When CaSn₂Se₃ in No. 71 (+1.5% shear strain between [001] and [010]) is calculated with DFT-HSE06 (remark: doubtful: the cell may not be fully relaxed), the lowest zone-center optical phonon frequency (negative if imaginary) is -36.18 cm-1.
When W₃VGeSi₇ in No. 99 is calculated with PET-MAD-S 1.6 (machine-learned potential), the lowest zone-center optical phonon frequency (negative if imaginary) is 87.48 cm-1.
When Ti₂GaN in No. 166 (at 5 GPa) is calculated with DFT-PBEsol, the lowest zone-center optical phonon frequency (negative if imaginary) is 141.0 cm-1.
We ran DFT-r2SCAN on AlAs in P42/mnm and found that its lowest zone-center optical phonon frequency (negative if imaginary) is 22.67 cm-1, its mean κ_lat (T = 300 K) is 34.17 W m-1 K-1, its κ_L perpendicular to c at 300 K is 29.04 W m-1 K-1, its lattice contribution to the c-axis thermal conductivity at 300 K is 44.42 W m-1 K-1 and its isotopically pure lattice thermal conductivity κ_pure at 300 K, averaged over x, y and z is 34.17 W m-1 K-1. As measured, AlAs (F-43m) has a thermal conductivity of 84 W/(m K) (bulk, approximate value) and a thermal conductivity of 0.8 W/(cm K) (300 K).
We ran DFT-r2SCAN on lithium tetrathioantimonate (Li₃SbS₄) in No. 121 and found that its lowest zone-center optical phonon frequency (negative if imaginary) is 107.6 cm-1, its average electronic part of the relative permittivity is 4.207 and its orientationally averaged refractive index in the long-wavelength limit is 2.051.
We ran PET-MAD-S 1.6 (machine-learned potential) on HfRuTi₂N₂ in No. 6 and found that its lowest zone-center optical phonon frequency (negative if imaginary) is 109.5 cm-1.
We ran Tersoff (force field) on B3 zinc monoxide (-2.4% uniaxial strain along [001]) and found that its lowest zone-center optical phonon frequency (negative if imaginary) is 575.2 cm-1.
When BaLaZnNbO₆ in No. 1 is calculated with DFT-HSE06, the lowest zone-center optical phonon frequency (negative if imaginary) is 99.21 cm-1.
We ran HSEsol on Rh₂In₂Sn in No. 164 and found that its lowest zone-center optical phonon frequency (negative if imaginary) is 118.3 cm-1.
We ran DFT-r2SCAN on ordered Sc₀.₂₅Ga₀.₂₅Al₀.₅N in No. 156 (at 6 GPa) and found that its lowest zone-center optical phonon frequency (negative if imaginary) is 109.9 cm-1, its mean κ_lat (T = 300 K) is 78.72 W m-1 K-1, its κ_L perpendicular to c at 300 K is 100.6 W m-1 K-1, its lattice contribution to the c-axis thermal conductivity at 300 K is 34.87 W m-1 K-1 and its isotopically pure lattice thermal conductivity κ_pure at 300 K, averaged over x, y and z is 80.78 W m-1 K-1.
We ran DFT-r2SCAN on LiCaZnF₆ in No. 149 and found that its lowest zone-center optical phonon frequency (negative if imaginary) is 115.5 cm-1.
We ran DFT-PBEsol on CaCdGe in P4/nmm (on the lattice of CaMgGe) and found that its lowest zone-center optical phonon frequency (negative if imaginary) is 83.95 cm-1.
When WMo₂STe₃Se₂ in No. 8 (+1.5% biaxial strain in the (001) plane) is calculated with rVV10, the lowest zone-center optical phonon frequency (negative if imaginary) is 73.36 cm-1.
We ran DFT (LDA) on ordered Cd₀.₂₅Hg₀.₅Zn₀.₂₅Te in No. 115 and found that its lowest zone-center optical phonon frequency (negative if imaginary) is 23.83 cm-1.
When Pb₂CrO₄ in No. 139 (on the lattice of Ba2CrO4) is calculated with SevenNet-l3i5 (machine-learned potential), the lowest zone-center optical phonon frequency (negative if imaginary) is -162.2 cm-1.
When Re₂FeSn₃ in No. 65 (on the lattice of Mn2FeSn3) is calculated with SevenNet-0 (machine-learned potential), the lowest zone-center optical phonon frequency (negative if imaginary) is -41.32 cm-1.
When NaAcSbH in No. 187 (+2% uniaxial strain along [0001], other dimensions held) is calculated with DFT-HSE06, the lowest zone-center optical phonon frequency (negative if imaginary) is 60.75 cm-1.
We ran DFT-PBEsol on Ge5S2Se2Te in R3m (remark: doubtful: it relaxed to a cell whose proportions differ from the given one's by over 8%) and found that its lowest zone-center optical phonon frequency (negative if imaginary) is 42.74 cm-1.
When coesite (silicon(IV) oxide) (-1% biaxial strain in the (010) plane) is calculated with DFT-PBEsol, the lowest zone-center optical phonon frequency (negative if imaginary) is 80.97 cm-1, the average electronic part of the relative permittivity is 2.697 and the orientationally averaged refractive index in the long-wavelength limit is 1.642. Experimentally, unstrained SiO2 (coesite, C2/c) has a refractive index of 1.596 (single value). Experimentally, unstrained SiO2 (α-quartz, P3121) has an electronic permittivity of 2.4.
When BaPt₂Zn₂ in No. 139 (at 3 GPa) is calculated with CHGNet 0.3.0 (machine-learned potential), the lowest zone-center optical phonon frequency (negative if imaginary) is 32.45 cm-1.
When ordered Hg₀.₂₅Mg₀.₇₅S in No. 160 is calculated with DFT-r2SCAN, the lowest zone-center optical phonon frequency (negative if imaginary) is 30.31 cm-1, the average electronic part of the relative permittivity is 4.660 and the orientationally averaged refractive index in the long-wavelength limit is 2.159.
We ran rev-vdW-DF2 on AlBN₂ in No. 6 (+2.4% biaxial strain in the (100) plane) and found that its lowest zone-center optical phonon frequency (negative if imaginary) is 271.1 cm-1, its mean κ_lat (T = 300 K) is 52.36 W m-1 K-1 and its isotopically pure lattice thermal conductivity κ_pure at 300 K, averaged over x, y and z is 52.92 W m-1 K-1.
When CuAgHgSnS₄ in No. 82 is calculated with DFT-r2SCAN, the lowest zone-center optical phonon frequency (negative if imaginary) is 32.24 cm-1.
When RaCd2Sb2 in P-3m1 is calculated with DFT-r2SCAN, the lowest zone-center optical phonon frequency (negative if imaginary) is 40.02 cm-1.